Simulation summary

compound; system; functional; remark; lower bound on the uptake rate on Pt(111) relative to that on SiO2 at 350 °C, as log10; upper limit of log10 of the uptake rate on Pt(111) over that on SiO2 at 350 °C
clean Pt(111) compared with amorphous SiO2 with an OH density of 4.1 nm⁻²; "initial uptake of HfCl4 after the inhibitor acetylacetone (enol) (100 Pa; a layer with a one-molecule gap in each cell wherever it stays), 10 Pa precursor partial pressure"; transition-state theory on r2SCAN+rVV10 (no better than guessing on published processes); "this method missed its lab check on sticking probabilities; first steps on ideal surfaces, not a film's selectivity; one patch of a glass that a learned potential made; the limits are for a further step that takes 1 s or no time; the slab has a lower form; this approach missed its lab check on selectivity; uptake on Pt(111) may be too high"; -2.1; 0.0